First-principles data

the gas-phase dissociative ionization e⁻ + Si(nBu)F3 → SiF3 + nBu⁺ (rearranged) + 2 e⁻ was studied in CCSD(T)//ωB97X-D3(BJ) (remark: not checked against measurements), where its thermodynamic threshold (T = 0 K) equals 11.38 eV.
the gas-phase ion-pair formation e⁻ + InCl2(hfac) → InCl(hfac)⁺ + Cl⁻ + e⁻ (hfac: hexafluoroacetylacetonato) was studied in PBE0-D3(BJ)//ωB97X-D3(BJ) (remark: not checked against measurements), where its thermodynamic threshold (T = 0 K) equals 7.98 eV.
Within B2GP-PLYP-D3(BJ)//ωB97X-D3(BJ), the gas-phase dissociative electron attachment e⁻ + TeH(NHtBu) → Te(NHtBu) + H⁻ (remark: not checked against measurements) is found to have a thermodynamic threshold (T = 0 K) of 1.92 eV.
Within r2SCAN-D4//ωB97X-D3(BJ), the gas-phase dissociative electron attachment e⁻ + Ge(hmds)(OH) → Ge(OH) + hmds⁻ (hmds: bis(trimethylsilyl)amido) (remark: not checked against measurements) is found to have a thermodynamic threshold (T = 0 K) of 1.28 eV.
Within r2SCAN-D4//ωB97X-D3(BJ), the gas-phase dissociative ionization e⁻ + SbMe2(NEtMe) → SbMe(NEtMe)⁺ + CH3 + 2 e⁻ (remark: not checked against measurements) is found to have a thermodynamic threshold (T = 0 K) of 8.47 eV.
Within CCSD(T)//ωB97X-D3(BJ), the gas-phase dissociative electron attachment e⁻ + AlF3(PMe3) → AlF2(PMe3) + F⁻ (remark: not checked against measurements) is found to have a thermodynamic threshold (T = 0 K) of 3.80 eV.
the gas-phase dissociative electron attachment e⁻ + ScH(NEtMe)2 → ScH(NEtMe) + NEtMe⁻ was studied in ωB97M-V//ωB97X-D3(BJ) (remark: not checked against measurements), where its thermodynamic threshold (T = 0 K) equals 3.19 eV.
the gas-phase dissociative ionization e⁻ + AlMe2(hmds) → AlMe(hmds)⁺ (rearranged) + CH3 + 2 e⁻ (hmds: bis(trimethylsilyl)amido) was studied in PBE0-D3(BJ)//ωB97X-D3(BJ) (remark: not checked against measurements), where its thermodynamic threshold (T = 0 K) equals 8.79 eV.
the gas-phase ion-pair formation e⁻ + S(OiPr)2 → S(OiPr)⁻ + OiPr⁺ (rearranged) + e⁻ was studied in PBE0-D3(BJ)//ωB97X-D3(BJ) (remark: not checked against measurements), where its thermodynamic threshold (T = 0 K) equals 6.75 eV.
Within PBE0-D3(BJ)//ωB97X-D3(BJ), the gas-phase dissociative ionization e⁻ + TeH(OtBu) → TeH⁺ + OtBu + 2 e⁻ (remark: not checked against measurements) is found to have a thermodynamic threshold (T = 0 K) of 11.04 eV.
the gas-phase dissociative ionization e⁻ + TaF4(NHMe) → TaF3(NHMe) + F⁺ + 2 e⁻ was studied in CCSD(T)//ωB97X-D3(BJ) (remark: not checked against measurements), where its thermodynamic threshold (T = 0 K) equals 23.63 eV.
Within PBE0-D3(BJ)//ωB97X-D3(BJ), the ion-pair process e⁻ + BCl₂(NiPr₂)(g) → BCl₂⁻(g) + NiPr₂⁺(g, rearranged) + e⁻ (remark: not checked against measurements) is found to have a thermodynamic threshold (T = 0 K) of 8.52 eV.
Within PBE0-D3(BJ)//ωB97X-D3(BJ), the gas-phase dissociative ionization e⁻ + PH(NEtMe)2 → PH(NEtMe)⁺ + NEtMe + 2 e⁻ (remark: not checked against measurements) is found to have a thermodynamic threshold (T = 0 K) of 9.36 eV.
electron-impact cracking of TaCl₄(NiPr₂) gas to TaCl₃(NiPr₂)⁺ + Cl + 2e⁻ was studied in ωB97M-V//ωB97X-D3(BJ) (remark: not checked against measurements), where its thermodynamic threshold (T = 0 K) equals 9.87 eV.
Within r2SCAN-D4//ωB97X-D3(BJ), the gas-phase dissociative electron attachment e⁻ + Nb(O)H(OiPr)2 → NbO(OiPr)2 + H⁻ (remark: not checked against measurements) is found to have a thermodynamic threshold (T = 0 K) of 2.43 eV.
the gas-phase dissociative electron attachment e⁻ + La(iPrCp) → La + iPrCp⁻ was studied in CCSD(T)//ωB97X-D3(BJ) (remark: not checked against measurements; a ground state's spin is unsure; spin-contaminated; an atom's spin-orbit lowering may be too small), where its thermodynamic threshold (T = 0 K) equals 2.30 eV.